We ran r2SCAN+D3(BJ)-ATM+SOC on the (110) surface plane of cubic HfPdAgAl in F-43m, #216 (6.8 Å film) (remark: doubtful: it includes the strain energy of another functional's geometry) and found that its surface energy is 1.74 J/m².
We ran r2SCAN on a neutral Ta vacancy in TaV2Si6 in C222 (36-atom cell, from the pure elements) and found that its formation energy is 3.43 eV.
We ran HSE06 on the (11-20) surface plane of trigonal ordered Hg0.25Zn0.75Se in P3m1, #156 (8.1 Å film) and found that its calculated smallest direct gap is 2.402 eV.
We ran r2SCAN on C substituting for N (site 2 of 3) in In4N3P in Pm (1 in 12) and found that its substitution energy is 2.43 eV.
When Sn substituting for Mo in Ba2YMoO6 in Fm-3m (1 in 4) is calculated with PBEsol, the substitution energy is 0.82 eV.
When a thin (100)-oriented layer of Rh2CoSe6 (about 9 Å thick (on the ordered crystal's own axes), with S for the outermost Se) is calculated with optB88-vdW, the work function is 5.35 eV.
We ran rev-vdW-DF2 on Zn_Mg (12-fold site) in monoclinic Mg8YAg4 in C2/m, #12 (1 in 16) (remark: doubtful: it includes the strain energy of another functional's geometry) and found that its substitution energy is -0.11 eV.
When tetragonal Ti3MoGa2 in P4/mmm, #123 is calculated with rMS-RPBEl, the density of states within about 0.4 eV of the Fermi level is 0.674 states/eV per atom.
We ran PBEsol on the (101) surface plane of tetragonal DyCuOSe in P4/nmm, #129 (3.5 Å film) (remark: not the ground state) and found that its mean distance to the nearest neighbour is 2.202 Å, its distance between the film's outermost nuclei is 2.559 Å and its shortest distance between two atoms is 2.115 Å.
When neutral Al_i in monoclinic ordered In0.8Al0.2N in Cm, #8 (30-atom cell) is calculated with r2SCAN, the calculated widest gap near the Fermi level is 0.410 eV and the calculated gap between filled and empty levels is 0.000 eV.
We ran PBEsol on tetragonal LiCaAs in P4/nmm, #129 and found that its lowest optical phonon at the zone centre (negative if imaginary) is 108.1 cm⁻¹.
When the (010) surface of BeHgS2 in Pmn21 (15.3 Å film) is calculated with HSE06, the surface energy is 0.28 J/m².
We ran PBEsol on the (11-20) surface of IrCo2Ag in R-3m (5.3 Å film) and found that its density of states within about 0.2 eV of the Fermi level is 1.066 states/eV per atom, its spin polarisation near the Fermi level is -33.55 % and its largest spin moment on one atom is 1.886 μB.
When the (10-10) surface plane of rhombohedral cadmium carbodiimide in R-3m, #166 (6.1 Å film) is calculated with HISS, the electron affinity is 4.20 eV.
We ran r2SCAN on monoclinic ordered Cd0.4Zn0.6S in Cm, #8 and found that its lattice constant a is 13.12 Å, its lattice constant b is 3.922 Å and its lattice constant c is 9.675 Å.
When the (110) surface plane of tetragonal Sc4HfRu in P4/mmm, #123 (6.8 Å film) is calculated with HSE06, the work function is 3.43 eV.
When the (101) surface plane of tetragonal MoPt3Cu2 in P4/mmm, #123 (10.7 Å film) is calculated with OFR2, the work function is 4.99 eV.
When Sc substituting for Pt in Pt2Al3 in P-3m1 (1 in 18) is calculated with PBEsol, the substitution energy is 3.66 eV.
When tetragonal LiSr2AgO4 in P4/mmm, #123 is calculated with r2SCAN, the lattice constant a is 5.711 Å and the lattice constant c is 3.395 Å.
We ran LDA on Bi substituting for Te in AgGaSTe in I212121 (1 in 8) and found that its calculated gap between filled and empty levels is 0.000 eV.
We ran r2SCAN on Li_Cd (site 2 of 2) in monoclinic ordered Mg0.5Cd0.5Se in Cm, #8 (1 in 8) and found that its calculated widest gap near the Fermi level is 2.189 eV and its calculated gap between filled and empty levels is 0.000 eV.
When AuBS2 in P21 is calculated with WC, the hole mass (harmonic mean over directions) is 0.654 m_e.
We ran rMS-RPBEl on the (110) surface plane of cubic MgZrPtPd in F-43m, #216 (11.4 Å film) and found that its work function is 3.82 eV.
When the (001) surface plane of rock-salt neptunium monoselenide (11.4 Å film) is calculated with LDA+SOC, the density of states within about 0.2 eV of the Fermi level is 3.118 states/eV per atom, the largest spin moment on one atom is 3.380 μB and the largest orbital moment on one atom, in size is 3.659 μB.
When Zr2TaGe6 in C222 is calculated with HISS, the density of states within about 0.2 eV of the Fermi level is 0.230 states/eV per atom.
When a thin (11-20)-oriented layer of KNaGe2As2 (about 8 Å thick, with Li for the outermost Na) is calculated with PBEsol, the mean distance to the nearest neighbour is 2.636 Å, the height between the outermost atoms is 6.904 Å and the distance from a replaced site to the nearest atom of the rest of the film is 2.510 Å.
We ran r2SCAN on orthorhombic Ti5In3 in Cmmm, #65 and found that its density of states within about 0.4 eV of the Fermi level is 1.127 states/eV per atom.
We ran DD-PBE0 on trigonal BeCdZnTe3 in P3m1, #156 and found that its calculated widest gap near the Fermi level is 1.841 eV and its calculated gap between filled and empty levels is 1.841 eV.
When the (101) surface of Sr6Sb3O2 in I4/mmm (4.9 Å film) is calculated with AM05 (remark: doubtful: it includes the strain energy of another functional's geometry), the surface energy is 0.56 J/m².
We ran LDA on Re_Cu in tetragonal BaCu2O2 in I4_1/amd, #141 (1 in 12) (remark: doubtful: it includes the strain energy of another functional's geometry) and found that its substitution energy is 3.16 eV.
When a 2D sheet of bismuth selenide bromide is calculated with LDA, the calculated widest gap near the Fermi level is 1.499 eV and the calculated gap between filled and empty levels is 1.499 eV.
When hexagonal CrRu3 in P6_3/mmc, #194 is calculated with MS0, the density of states within about 0.4 eV of the Fermi level is 1.003 states/eV per atom.